## Ag₂P₂O₇ in C2/m, monoclinic
r²SCAN results
formation energy per atom: -1.56 eV per atom

## Ni₂LaCa₂ in C2/c, monoclinic
r²SCAN results
formation energy per atom: -0.08 eV per atom

## NpSc₂Ag₂Se₆ in C2/m, monoclinic
r2SCAN+rVV10 results
formation energy per atom: -1.34 eV per atom

## BiPd₉Zr₂ in P4/mmm, tetragonal
r²SCAN results
formation energy per atom: -0.64 eV per atom